Compound & Symmetry & Method & ⟨ωp⟩ [eV] \\
\hline
Be1 Fe3 Zr2 & P6_3/mmc & r2SCAN, from the Fermi surface & 1.61 \\